Simulation summary

Crystal & Symmetry & Functional & Result \\
\hline
MnFe3F10 & P1 & r2SCAN+U & density 3.70 g/cm³ \\
Pt3Ge & I4/mcm & r2SCAN & density 17.88 g/cm³; cohesive energy 5.54 eV/atom; states at Fermi level 0.169 per eV per atom \\
Ba₂Zn₄Mn₂As₂Te₅ & #119 & r2SCAN+rVV10 & density 5.76 g/cm³; energy above competing phases 35 meV/atom; cohesive energy 3.32 eV/atom \\
La₂PtO₅ & #15 & r2SCAN & density 8.32 g/cm³; energy above competing phases 54 meV/atom; cohesive energy 6.03 eV/atom \\